First-principles data

Compound & Space group & System & Method & Result \\
\hline
D019 Ti$_{3}$Ga (20$\bar{2}$1) & - & - & r²SCAN & work function Φ 4.11 eV \\
Ba$_{3}$Y$_{2}$O$_{6}$ & I4/mmm & - & G0W0 from r2SCAN & quasi-particle gap from single-shot GW 4.38 eV \\
Rh2HfIn & I4/mmm & neutral In vacancy & r²SCAN & change in net magnetic moment per vacancy 0.00 μ_B \\
Y$_{2}$Te$_{5}$O$_{13}$ & P$\bar{1}$ & - & r²SCAN & net spin moment 0.00 μB/atom \\
Ag$_{2}$HgGeSeS$_{3}$ (010) & Cm & - & r²SCAN & surface energy 0.34 J m⁻² \\
ZrTiPd (113) & Amm2 & - & r²SCAN & surface energy 1.82 J m⁻² \\
Ba$_{4}$Mo$_{3}$O$_{10}$ (010) & I4/mmm & on: anion & r2SCAN+U & ΔE_H* (anion site) -0.49 eV \\
YGa$_{2}$ & P6/mmm & - & r2SCAN+rVV10 & net spin moment 0.00 μB/atom \\
ZrTi$_{3}$ (10$\bar{1}$0) & P6$_{3}$/mmc & - & r²SCAN & surface energy 1.98 J m⁻² \\
Cd$_{12}$Zn$_{3}$SnSe$_{16}$ & I$\bar{4}$3m & - & HSE & calculated E$_{g}$ 1.14 eV \\
PbTi2O5 & Pmmn & - & r2SCAN+U, harmonic & minimum Γ-point optical phonon frequency using r2SCAN with a Hubbard U correction (imaginary modes negative) 32 cm^-1; highest Γ-point phonon frequency without LO-TO splitting (r2SCAN+U) 866 cm^-1; r2SCAN+U frequency of the lowest cell-doubling zone-boundary phonon (imaginary modes listed as negative) 8 cm^-1; largest imaginary phonon frequency (r2SCAN+U, reported as negative, 0 if none) 0 cm^-1; maximum phonon frequency (r2SCAN+U) 948 cm^-1; ⟨ω$_{ph}$⟩ (r2SCAN+U) 351 cm^-1 \\
Gd$_{2}$Co$_{2}$AlC (001) & Immm & - & r²SCAN & r2SCAN-calculated energy of nondissociative adsorption of N$_{2}$ -1.11 eV \\
Sr$_{6}$P$_{3}$N & R$\bar{3}$c & - & r²SCAN & theoretical density 3.50 g/cc; signed distance to the hull of all other phases (positive above) 23 meV atom⁻¹; cohesive energy of the solid 3.70 eV/atom \\
Hf$_{3}$Nb$_{2}$Ga$_{3}$ (21$\bar{3}$1) & P6$_{3}$/mcm & - & r²SCAN & work function Φ 4.13 eV \\
TiAg$_{3}$ & Pmmn & - & r²SCAN & net spin moment 0.00 μB/atom \\
Sb$_{2}$S$_{6}$O$_{21}$ & P$\bar{1}$ & - & HSE06+D3 & calculated minimum direct band gap 6.14 eV; calculated E$_{g}$^SOC 5.90 eV; theoretical density 3.31 g/cc; signed distance to the hull of all other phases (positive above) -15 meV atom⁻¹ \\